LAK on r²SCAN geometries predicts that an O atom (bonded to 1 In, 1 Ga and 1 Zn; 2.57 Å from the defect) at interstitial H (charge -1; as a hydroxyl; nearest metals Zn at 2.5 Å, In at 2.7 Å, In at 2.7 Å, Zn at 3.1 Å and In at 3.3 Å) in amorphous InGaZnO4 of low density (5.24 g/cm³) (remark: such values missed their lab check; a learned potential made the glass; it may ionize in a larger cell; metals trap two of the electrons, and in HSE06 such forms are almost never as stable as charge +1; includes a lasting rearrangement of the glass) has a C_Q(¹⁷O) of 3.73 MHz.